| Crystal | Symmetry | System | Theory | Remark | Result |
|---|---|---|---|---|---|
| bare Cu(111) | - | reaction C4H4N* + H2O → pyrrole + OH* at a full inhibitor layer of pyrrole (bound by pyrrole → C4H4N* + ½ H2; 4.0 per nm²), 1.48 nm² cell, gas at 10 Pa | transition-state theory on optB88-vdW//r2SCAN+rVV10 | r2SCAN+rVV10 missed its lab check on layers' densities and losses | log10 of the reverse rate constant in s⁻¹ (250 °C) 12.1; log10 of the reaction probability per collision (250 °C) -4.4 |
| Si-H scission by HF2⁻ (aq., Si(GeH3)(SiH3)(OH)-H cluster for SiGe) | - | 3 further explicit waters, etchant at 1 mol/L, associative path | r2SCAN-D4/SMD//B3LYP-D4 | this method missed its lab check | Gibbs energy barrier at 25 °C (largest rise from the reactants or any minimum reached first) 42.8 kJ/mol; log10 of the Eyring rate per bond in s⁻¹ (25 °C, 1 mol/L of etchant) 5.3 |
| Sn(OH)2⁺ + H + 2e⁻ channel in electron ionization of gaseous SnH(OH)2 | - | - | ωB97M-V//ωB97X-D3(BJ) | not checked against measurements | thermochemical threshold energy at 0 K 10.38 eV |
| LuB2C2 | P4/mbm, no. 127 | r2SCAN structure | HSE06 + Boltzmann transport with a constant mean free path | the same calculation in r2SCAN missed its lab check | apparent carrier density from the size of the mean Hall coefficient at 295 K 2.52 ×10²² cm⁻³; Hall mobility at 295 K per nm of mean free path 1.66 cm²/(V s) |
| YF3 (010) surface | - | reaction Y* + 3 F* + PMe3(g) → Y vacancy + YF3(PMe3)(g) at a top Y atom (originally bonded to 8 F), 1.66 nm² cell | r2SCAN+rVV10 | not checked against measurements | overall reaction energy per atom removed 5.31 eV |
| Zr-Ni-Ga compound ZrNiGa | P-62m, no. 189 | r2SCAN structure | r2SCAN + Boltzmann transport with a constant mean free path | not checked against measurements | transverse orbital magnetoresistance Δρ/ρ (averaged over three axes, with field times mean free path at 100 T nm) 0.56 %; transverse orbital magnetoresistance Δρ/ρ (averaged over three axes, with field times mean free path at 1000 T nm) 34 %; longitudinal orbital magnetoresistance Δρ/ρ (averaged over three axes, with field times mean free path at 100 T nm) 0.33 %; longitudinal orbital magnetoresistance Δρ/ρ (averaged over three axes, with field times mean free path at 1000 T nm) 19 % |
| non-crystalline silicon oxycarbide containing 9 atom % C but no H (simulation cell Si42C10O64) | - | one CH4 molecule, at one cell's lowest site, centred 3.34 Å from the nearest atom of the undisturbed glass, closest contact H to O 2.77 Å, at rest | r2SCAN+rVV10 | the glass is a bond-switching model | harmonic wavenumber of the guest with the glass held still (13th highest mode) 70 cm-1 |
| AlN glass | - | one H2O molecule, at one cell's lowest site, centred 2.11 Å from the nearest atom of the undisturbed glass, closest contact H to N 1.39 Å, at rest | r2SCAN+rVV10 | a learned potential made the glass; for the intact gas, which may also react with the glass | harmonic wavenumber of the guest with the glass held still (7th highest mode) 580 cm-1; harmonic wavenumber of the guest with the glass held still (8th highest mode) 340 cm-1; harmonic wavenumber of the guest with the glass held still (9th highest mode) 280 cm-1 |